{"formula": "monoclinic Li2Ti3O7", "sg": "P2_1/m", "xc": "r²SCAN", "energy above the convex hull [meV atom⁻¹]": 20, "E_coh [eV/atom]": 6.17, "ρ_calc [g/cm3]": 3.43}
{"formula": "monoclinic ordered Zr0.5Ti0.5Au3", "sg": "C2/m", "xc": "r²SCAN", "d ln M/d ln V": 3.28, "B [GPa]": 156}
{"formula": "rhombohedral Ta2MnFe3", "sg": "R-3m", "xc": "r²SCAN", "magnitude of the spin contribution to the tantalum magnetic moment in the presence of SOC [μ_B]": 0.39, "magnitude of the spin contribution to the manganese magnetic moment in the presence of SOC [μ_B]": 2.22, "magnitude of the spin contribution to the iron magnetic moment in the presence of SOC [μ_B]": 2.27, "total spin moment M_spin with spin–orbit coupling (SOC) [μB per formula unit]": 7.63}
{"formula": "CsK2V3F12", "sg": "P-1", "xc": "r2SCAN+U", "V/N [Å^3/atom]": 17.2}